DFT results

Within r²SCAN, W at the Σ11 (332)[1-10] STGB in fcc Cu (boundary loaded with 0.83 solute atoms per nm²) (remark: this method missed its lab check) is found to have a segregation energy from its most stable site in bulk Cu (negative if bound) (most stable site) of -0.21 eV.